Within B3LYP, Sr15CaCu32O32 (space group C2) is found to have a formation energy of -1.62 eV atom⁻¹. A (0001)-oriented surface of CdAl2S4 (cadmium thioaluminate) (space group P-3m1) was studied in r2SCAN+rVV10, where its IP equals 5.31 eV. The H interstitial in CdZn2BeTe4 (space group Pmc2_1) was studied in the study of a defect (r2SCAN+rVV10, against HSE06's band edges), where its mid-gap defect formation energy in the most favourable chemical-potential limit equals 1.68 eV. MgB2S4 (space group P42/m) was studied in r2SCAN+rVV10, where its calculated energy gap equals 3.04 eV.